Computed values

With r²SCAN+rVV10, we obtain for tin(100) on top of dimolybdenum nitride (101) a work of separation W<sub>sep</sub> of 2.16 J m-2, a W<sub>adh</sub> (upper limit 2 × metal surface energy) of 1.19 J m-2, an equilibrium wetting angle θ<sub>eq</sub> of 0 degrees and an interfacial distance of 1.87 Å.

With r²SCAN+rVV10, we obtain for a film of gold(111) on indium niobate (110), lattice match 2 (remark: this method failed a lab check: work of separation) a work of separation W<sub>sep</sub> of 0.750 J m-2.